[DFT (PBEsol)] 2H-tungsten diselenide, vacancy–O defect pair (v_Se–O_Se), 2H structure, cell fixed at measured values, net charge 0, local symmetry C_3v: ⟨d(O–W)⟩ over 3 W neighbors of the defect O = 2.047 Å